ordered Sn₀.₂₅Si₀.₇₅O₂ (C2, no. 5) by PBEsol → effective mass of electrons 0.75 mₑ
sodium aluminum tetrafluoride (NaAlF₄) (Cmcm, no. 63) by HSE06@PBE → calculated bandgap energy 9.19 eV
CsCl-type NiMn, (110) surface, t_film = 6.2 Å by MACE-MPA-0 (machine-learned potential) → surface formation energy 1.65 J/m²
TiWO5 (Pmn21), (100) surface, 7.6 Å film by MACE-MPA-0 (machine-learned potential) → surface formation energy 0.48 J/m²
K₃GaP₂ (C2/c, no. 15), (110) surface, t_film = 21.8 Å by PET-OMat-S (machine-learned potential) → surface formation energy 0.19 J/m²
tungsten digermanide (WGe₂) (I4/mmm, no. 139), (100) surface, t_film = 8.4 Å by PET-MAD-S 1.6 (machine-learned potential) → surface formation energy 2.10 J/m²
4H-carborundum, (101̄0) surface, slab thickness 10.7 Å, H-passivated by vdW-DF-cx → ionisation energy 5.10 eV
MgGeO3 (C2/m) by PBEsol → a 12.68 angstrom, b lattice parameter 3.046 angstrom, cell length c 5.819 angstrom, theoretical density 4.375 g/cm³, mean nearest-neighbour distance 1.817 angstrom, conventional-cell β 101.8 deg; vs observed: MgGeO3 (ilmenite, R-3): density 4.97 g/cm³
ordered Hg₀.₆Zn₀.₄Se₀.₄Te₀.₆ (R3m, no. 160), (112̄0) surface, t_film = 6.7 Å by PBE → conduction band minimum below the vacuum level 4.27 eV
Sn4MgCd3O8, sheet by WC (remark: doubtful) → conduction band minimum below the vacuum level 3.03 eV
Cd2AsCl (P3m1), (11-20) surface, 9.0 Å film by PBE → surface formation energy 0.09 J/m²
ordered CdS₀.₅Se₀.₅ (P4/mmm, no. 123), (110) surface, t_film = 5.5 Å by PBEsol → ionisation energy 5.31 eV
ordered Mg₀.₅Zn₀.₅S₀.₅Se₀.₅ (P3m1, no. 156), (112̄0) surface, t_film = 4.1 Å by PBE → conduction band minimum below the vacuum level 3.24 eV
Ga5AlP4As2 (P3m1), neutral As-on-Ga antisite (site 1 of 5), 36-atom cell by PW91 → highest spin moment of any atom 0.000 μB
Hf₅CN₄ (I4/m, no. 87), neutral interstitial N, 30-atom simulation cell by PW91 → N(E) within ~0.4 eV of E_F 0.218 states/eV per atom
indium(II) sulfide (InS) (P6₃/mmc, no. 194), 2D sheet, 1L by MACE-MPA-0+D3(BJ) (machine-learned potential) → formation energy -0.55 eV per atom